First-principles data

- GeTiSe4 (Cmmm): SevenNet-0 (machine-learned potential) lowest zone-center optical phonon frequency (negative if imaginary) -71.54 1/cm
- hexagonal Na3P (P63/mmc): DFT-PBEsol lowest zone-center optical phonon frequency (negative if imaginary) 85.69 1/cm
- niobium diselenide, two-dimensional (2D) nanosheet, -0.75% biaxial strain in its plane: MACE-MPA-0 (machine-learned potential) lowest zone-center optical phonon frequency (negative if imaginary) 114.9 1/cm
- lutetium niobate (P2_1): DFT-PBEsol lowest zone-center optical phonon frequency (negative if imaginary) 114.5 1/cm
- rutile tungsten dioxide: DFT-PBEsol lowest zone-center optical phonon frequency (negative if imaginary) 135.9 1/cm
- PbZn5 (R32): PET-OMAD-S (machine-learned potential) lowest zone-center optical phonon frequency (negative if imaginary) 16.20 1/cm
- ZnHgTe2 (R3m), -1.2% biaxial strain in the (0001) plane: DFT-PBE lowest zone-center optical phonon frequency (negative if imaginary) 45.22 1/cm
- Ge7Si (P3m1), -2.25% uniaxial strain along [11-20]: DFT (LDA) (remark: doubtful: differences from other cells or methods may come from unequal k-meshes, smearings or other settings) lowest zone-center optical phonon frequency (negative if imaginary) 51.42 1/cm
- K5RbBr6 (C2/m): PBE+D3(BJ) lowest zone-center optical phonon frequency (negative if imaginary) 54.69 1/cm
- rock salt titanium carbide (Fm-3m), +1.5% biaxial strain in the (001) plane: DFT-PBE lowest zone-center optical phonon frequency (negative if imaginary) 475.8 1/cm
- Si5C4Ge (I-4): PET-OMAD-S+D3(BJ) (machine-learned potential) lowest zone-center optical phonon frequency (negative if imaginary) 208.1 1/cm
- HfPtS4 (P2/m), +1.5% biaxial strain in the (100) plane, other dimensions held: SevenNet-0+D3(BJ) (machine-learned potential) lowest zone-center optical phonon frequency (negative if imaginary) 42.56 1/cm
- ReTe2 (Pa-3): rVV10 lowest zone-center optical phonon frequency (negative if imaginary) 64.44 1/cm
- SiGe (Pmma), +2.4% biaxial strain in the (100) plane: DFT (LDA) lowest zone-center optical phonon frequency (negative if imaginary) 100.7 1/cm
- diruthenium phosphide (P-62m): SevenNet-l3i5 (machine-learned potential) lowest zone-center optical phonon frequency (negative if imaginary) -59.40 1/cm
- Ta2HfMgO8 (P2): MACE-MPA-0 (machine-learned potential) lowest zone-center optical phonon frequency (negative if imaginary) 90.40 1/cm